compound & case & method & remark & smallest Mo-Si spacing around the Mo solute [Å] & smallest Mo-Ru spacing around the Mo solute [Å] & Q$_{Bader}$(Mo solute) [e] & site volume of the Mo solute from Voronoi tessellation [Å³] \\
\hline
Mo substituted on the Co sublattice at the Si-terminated CoSi$_2$(111) ‖ Ru(0001) coincidence interface & most stable site, one solute atom per 0.86 nm², matched at 7:13 surface cells, rotated by 5.2°, Ru strained by 2% and 2% & r²SCAN & an idealized interface, with no sites tried inside the Ru & 2.54 & 2.79 & 0.31 & 14.4 \\